Calculated properties

hydroxylated m-ZrO2(-111) with 4.5 bridging OH/nm², reaction O-H* + Ru(tmm)(CO)3 → O-Ru(CO)3(tmm·H)* (Ru(tmm)(CO)3 = tricarbonyl(trimethylenemethane)ruthenium) at a full inhibitor layer of acetic acid (bound by AcOH + OH* → C2H3O2* + H2O; 4.5 per nm²), less one molecule per cell,, 1.33 nm² cell, gas at 10 Pa by transition-state theory on rev-vdW-DF2//r2SCAN+rVV10 (remark: not checked against measurements; with estimated vibrations) → base-10 logarithm of the unimolecular rate constant from the adsorbed state in s⁻¹ at 250 °C -5.3
non-crystalline InGaZnO4 with 6.9 surface OH per nm², reaction O-H* + HfCl4 → O-HfCl3* + HCl (first ligand exchange), 1.16 nm² cell by rev-vdW-DF2//r2SCAN+rVV10 (remark: not checked against measurements; a more strongly bound state lies off this path; one patch of a glass that a learned potential made) → adsorption energy before reaction, E(adsorbed) − E(separated) -2.27 eV